Q: What does PET-MAD-S 1.6 (machine-learned potential) give for Al7CCl12 (R-3)?
A: The volume per atom is 21.3 Å³ per atom.

Task: estimate the r²SCAN result for BaPbGe2O6 (P4/mmm).
Answer: formation energy -1.89 eV per atom

Q: What does PET-OMat-S (machine-learned potential) give for TiMoRe2 (Fm-3m) (-3% equibiaxial strain in (110), other strain components zero) (remark: without LO-TO splitting)?
A: The ω_max(Γ) is 314 cm⁻¹.

Task: estimate the r²SCAN+D4 result for Li4C2N3F3 (P-62m).
Answer: computed VBM–CBM gap 0.00 eV

Task: estimate the GFN1-xTB (tight binding) result for SiGe (Cm) (+1.5% shear strain between [010] and [001]) (remark: doubtful: the gap is so narrow that the bands may be inverted).
Answer: directional harmonic mean hole mass ⟨1/mh*⟩⁻¹ 0.183 m₀

Task: estimate the GGA-PBEsol result for Cd4HgSe5 (P63mc).
Answer: energy relative to the P3m1 ordering with 20% unlike pairs 0.080 meV atom⁻¹

Task: estimate the rev-vdW-DF2 result for CoNi3Si8 (Imma).
Answer: computed VBM–CBM gap 0.00 eV

Task: estimate the LDA result for Al2PAs (P3m1).
Answer: directional harmonic mean hole mass ⟨1/mh*⟩⁻¹ 0.357 m₀

Task: estimate the PBE+U result for Ba4MnRe2O12 (R-3m).
Answer: formation energy -2.74 eV per atom

Q: What does optB88-vdW give for W2MoNbS8 (P3m1) (remark: doubtful)?
A: The density of states within about 0.4 eV of the Fermi energy is 0.189 states/eV per atom.

Q: What does GGA-PBEsol give for Se (selenium) (Pmma) (ε_biax = +1.2% in the (100) plane)?
A: The length of lattice vector a is 7.788 Å, the lattice parameter b is 2.808 Å, the unit-cell edge length c is 4.029 Å, the crystallographic density Dx is 5.952 g/cm³, the average nearest-neighbor distance is 2.665 Å and the shortest center-to-vertex distance in the Se coordination polyhedron is 2.665 Å.
Experiment gives unstrained Se (phase not stated) a density of 4.81 g/cm³ (printed as specific gravity).

Task: estimate the r²SCAN+rVV10 result for Pb2BiTaO6 (Pmm2).
Answer: volume per atom 16.5 Å³ per atom